Calculated properties

r2SCAN+rVV10 gives a surface Mo atom (bonded to 10 Mo, and to C of the adsorbate; level with the adsorbate-free surface's top heavy atom) beside the adsorbed product of the step C5H5* → C5H4* + H* (earlier: Cp is adsorbed alone) on pristine molybdenum (110) substrate (coverage 0.89 per nm²) (remark: the product may have lower forms) a d_min(Mo–Mo) of 2.61 Å, a longest Mo–Mo bond length of 3.17 Å and a distance from surface Mo to the bonded C atom of the adsorbate of 2.49 Å.